First-principles data

| compound | symmetry | case | theory | remark | change in the rigid work of separation per Cd atom (from the pure crystal's) [eV] | peak traction (in rigid separation) [GPa] | relative change in the peak traction (from the pure crystal's) [%] |
|---|---|---|---|---|---|---|---|
| Ru | P6₃/mmc | brittle cleavage along a (0001) sheet of Cd solutes occupying Ru lattice sites, Γ_Cd = 3.95 nm⁻² (1 per 4 primitive 2D cells), cell charge q = 0, cleaved between atomic planes spaced by 2.13 Å | DFT-r2SCAN | not checked against measurements; r2SCAN probably overstates the clean faces' magnetism | -1.80 | 32.4 | -18.3 |